Simulation summary

crystal	symmetry	system	functional	remark	result
In2CF2	P-3m1	-	TM	-	volume 13.0 Å³ per atom
monoclinic HgMoO4	C2/c	+2.4% [100] uniaxial strain, lateral dimensions fixed	PBEsol	-	energy relative to the unstrained cell 5.653 meV/atom; uniaxial stress, positive in tension 5.426 GPa
tetragonal SrAl2Te4	I422	constrained to the CaAl2Te4 lattice	rev-vdW-DF2	-	calculated band gap 1.51 eV
rhombohedral TiMo2Si2C5	R3m	(0001) biaxial strain, ε = +2%	r2SCAN+SOC	-	density of states within about 0.2 eV of the Fermi level 0.394 states/eV per atom; energy relative to the unstrained cell 10.88 meV/atom; mean in-plane stress, positive in tension 7.162 GPa
B2PN	I-42d	-	GFN1-xTB (tight binding)	-	transverse speed of sound in a polycrystal 8.025 km/s; elastic Debye temperature 1280 K
tetragonal PdNiSn4	P4/mmm	P = 2 GPa	PET-OMat-S (machine-learned potential)	-	lowest optical phonon at the zone centre (negative if imaginary) 53.50 cm⁻¹
tetragonal LuMgNO	P4/mmm	(110) biaxial strain, ε = +1%	rSCAN	-	energy relative to the unstrained cell 2.695 meV/atom; mean in-plane stress, positive in tension 3.787 GPa
CaSn2Sb	P4/mmm	-4.5% biaxial strain in the (001) plane	r²SCAN	doubtful	mean Fermi velocity 8.722 10⁵ m/s; energy relative to the unstrained cell 23.99 meV/atom